DFT results

omega-titanium, (0001) surface, 9.3 Å slab by DFT-r2SCAN -> workfunction 3.4 eV; vs expt.: Ti (hcp, P63/mmc): work function 4.45 eV ((0001) face)
CuI6Ni2 (C2/m, monoclinic) by WC (remark: not the ground state) -> total magnetic moment per atom 0.4 μB per atom